Simulation summary

With DD-RSH-CAM, we obtain for Ag at an interstitial site in ferroelectric LiNbO₃ (R3c) a nearest-neighbour distance d_NN of Ag (neighbour: O), charge +5 of 1.96 Å and a nearest-neighbour distance d_NN of Ag (neighbour: O), charge +4 of 1.97 Å.
Calculations on a Ga atom (bonded to 5 O; 3.77 Å from the defect) at interstitial H (charge -1; as H on metal; nearest metals In at 1.8 Å, Ga at 2.5 Å, Zn at 2.7 Å, In at 3.0 Å and Ga at 3.1 Å) in amorphous In-Ga-Zn oxide (In:Ga:Zn = 3:2:1) with LAK on r²SCAN geometries (remark: such values missed their lab check; a learned potential made the glass; usually not the lowest form at this charge) yield a nuclear quadrupole coupling constant C_Q of ⁷¹Ga of -18.9 MHz.
With GGA-PBEsol, we obtain for the band of the rock of CH3 bonded to Si (the highest in wavenumber of 3 such; 3 modes per cell) at the reacting site before the step Cl* + SiMe3* → SiMe3Cl (earlier: SiMe3Cl dissociates at its bond to Cl) on pristine Ir(111) (cell area 1.0 nm²) (remark: such values missed their lab check in r2SCAN+rVV10) an intensity-weighted ⟨ν̃_harm⟩ of 783 cm⁻¹.
With r²SCAN+rVV10, we obtain for a single Zn adatom at a close-packed step of fcc Co(100) (remark: this method missed its lab check on barriers) an energy barrier for adatom hops across the upper terrace of 0.387 eV, a hopping activation energy along the base of the step of 0.346 eV, a step-down diffusion barrier via the hopping mechanism, relative to the upper-edge site of 0.388 eV, an E_ES (hopping), descent saddle relative to terrace saddle of 0.090 eV, a push-out barrier for step descent, from the upper edge of 0.766 eV and a step-edge (Ehrlich–Schwoebel) barrier for interlayer exchange, descent saddle minus terrace saddle of 0.468 eV.
With r²SCAN+rVV10, we obtain for magnesium and titanium co-doped GaN, hexagonal BN-like polymorph with planarity enforced, 8.33% and 8.33% of cation sites respectively (in-plane cell vectors of the wurtzite phase's (0001) plane scaled by -2% biaxial strain, one special quasi-random Ga₄₀Mg₄Ti₄N₄₈ cell) (remark: not checked against measurements) an a of 3.140 Å and a c-axis lattice parameter of 5.134 Å.
With rev-vdW-DF2, we obtain for atomic F adsorbed on Si-terminated tetragonal WSi2(112) precovered with 14.5 F per nm² (1.24 nm² cell) (remark: this method missed its lab check on clean surfaces; the surface itself rearranges; the layer rearranges into a lower form than its reference; may include a further rebuilding of the surface) an E_ads (negative if bound) of -4.29 eV and a shift in adsorption energy vs. the clean surface (positive if weaker) of 1.37 eV.
Calculations on the reaction Cu(THF)* + THF(g) → Cu(THF)2* at a top Cu atom (originally bonded to 3 Cl) on CuCl(110) facet (1.60 nm² surface cell) with r²SCAN+rVV10 (remark: not checked against measurements; a state may be metastable; the whole slab distorted, so it may not be the real surface) yield a reaction energy of the ligand's uptake of -0.46 eV.
With ωB97X-D3(BJ), we obtain for gaseous Hf(CH3CH(CH3)O)Cl3 a total dipole moment of 3.82 D.
Calculations on Y on the Ge site next to P on the Ge site in alpha-quartz GeO₂ (P3₁21) (lowest-energy structure taken separately for each charge) with HSE06 hybrid DFT (remark: not checked against measurements) yield a change in defect formation energy at -1.5% volumetric strain under hydrostatic deformation, charge state 0 of 63 meV, a change in defect formation energy at +1.5% volumetric strain under hydrostatic deformation, charge state 0 of -66 meV, a ΔE_form (-2% biaxial strain, (001) plane, q = 0) of 128 meV, a ΔE_form (+2% biaxial strain, (001) plane, q = 0) of -152 meV, a formation energy at -1% strain under [100] uniaxial stress relative to the unstrained crystal, charge state 0, energetically most favourable orientation of -40 meV and a formation energy at +1% strain under [100] uniaxial stress relative to the unstrained crystal, charge state 0, energetically most favourable orientation of -67 meV.
Calculations on an ordered monolayer of the alcohol C8H18O (R-OH → RO* + ½ H2, R = octyl) on bare Ta(110) with BEEF-vdW on rev-vdW-DF2 geometries (remark: this kind of calculation missed its lab check) yield a surface density that minimises the energy per adsorbed molecule (3.72, 4.35 and 5.21 compared) of 4.35 molecules/nm².
Calculations on a Ga atom (bonded to 5 O at 1.83 to 2.06 Å) in amorphous indium gallium oxide with an atomic In:Ga ratio of 2:1 (undefected host, quenched structure no. 6) with r²SCAN with semicore states (remark: such values missed their lab check; a learned potential made the glass) yield a nuclear quadrupole coupling constant C_Q of ⁷¹Ga of -17.2 MHz.
With PBE0-D3(BJ)//ωB97X-D3(BJ), we obtain for the addition channel of the gas-phase WO₂Cl₂ + HF reaction leading to WO(OH)Cl₂F (remark: not checked against measurements) a ΔH_rxn at 298 K of -63.1 kJ/mol.
Calculations on ZnTe (F-43m) with P on 3.12% of the Te sites (5.6×10²⁰ cm⁻³) (periodic array of neutral dopants, at the undoped r2SCAN+rVV10 lattice, no spin-orbit coupling) with LAK on r²SCAN geometries (remark: not checked against measurements) yield an E_V(doped) − E_V(undoped) with the host cores aligned of 0.044 eV, a Bloch character retained by the valence band edge of 98 %, a P character of the VBM of 2.8 %, a ΔE_C on doping (host-core aligned) of 0.008 eV, an unfolded spectral weight of the conduction band minimum of 98 % and a CBM weight on P of 1.9 %.
With PBEsol on HSE06 geometries, we obtain for an O vacancy (charge 0; 2.2 Å into the amorphous InGaZnO4 from the interface; nearest its centre are Ga at 1.6 Å, Zn at 1.6 Å and Zn at 1.7 Å) in a stack of a-SiO₂-coated a-InGaZnO₄ (remark: atoms' shifts narrowly missed their lab check; one small model of the interface) a defect-induced initial-state ΔE_B(O 1s) for one atom at a distance of 3.6 Å from the defect center of 0.00 eV, a defect-induced initial-state ΔE_B(In 3d) for one atom at a distance of 3.6 Å from the defect center of 0.09 eV, a defect-induced initial-state ΔE_B(In 3d) for one atom at a distance of 3.7 Å from the defect center of -0.06 eV and a defect-induced initial-state ΔE_B(Zn 2p) for one atom at a distance of 3.8 Å from the defect center of 0.06 eV.
With r²SCAN molecular dynamics, we obtain for the recoil ejection of SiF from the surface of Si₀.₅Ge₀.₅(100)-(2×1):H, one H per dimer atom, with an F areal density of 0.8 nm⁻² replacing H (SiF launched outward along the surface normal as a whole with 8.598 eV, one trajectory, 2 Si-Si and 1 Si-Ge bonds to the substrate, Si 1.57 Å under the highest atom, 1.22 nm² surface cell, 0 K) a ΔPE at 97.3 fs of 6.34 eV, a ΔPE at 119.8 fs of 6.48 eV and a ΔPE at 143.8 fs of 6.68 eV.
With ωB97X-D3(BJ), we obtain for the saddle point of the gas-phase InF₃ + CH₃C(O)OH → In(CH₃C(O)O)F₂ + HF protolysis step (on the singlet potential energy surface) an interatomic distance R(H-F) of the incipient bond of 0.97 Å and a H–F Mayer bond order (forming bond) of 0.84.